We ran AM05 on GeSi₂N₄ [#6] (uniaxially strained by -1% along [001]) and found that its electron effective mass m* is 0.40 m_0.
When CsCl-type CaTl [Pm-3m] is calculated with revPBE, the DOS near E_F (about ±0.2 eV) is 0.529 states/eV per atom, the average v_F is 9.116 10⁵ m/s, the direction-averaged Drude plasma frequency is 6.331 eV and the orientationally averaged ρλ figure of merit is 11.87 10⁻¹⁶ Ω m².